Computed values

crystal & space group & theory & remark & formation energy from the elements [eV atom⁻¹] \\
\hline
InB$_2$N$_3$ & Cmc2$_1$ & DFT-PBE & doubtful: it includes the strain energy of another functional's geometry & -0.46 \\